| Compound | Case | Functional | Cl-Zr distance at the transition state (a bond that the reaction forms) [Å] | Al-F distance at the transition state (a bond that the reaction forms) [Å] | Al-Cl distance at the transition state (a bond that the reaction breaks) [Å] | F-Zr distance at the transition state (a bond that the reaction breaks, shorter of two) [Å] | F-Zr distance at the transition state (a bond that the reaction breaks, longer of two) [Å] | Lower bound on the transition state's imaginary frequency [cm-1] |
|---|---|---|---|---|---|---|---|---|
| β-ZrF4(100) with one added ZrF4 unit | ligand transfer F* + AlCl3 → Cl* + AlFCl2, which hands Cl to the added Zr atom (originally bonded to 6 F), 1.54 nm² cell | r2SCAN+rVV10 | 2.58 | 1.93 | 2.37 | 2.16 | 2.39 | 101 |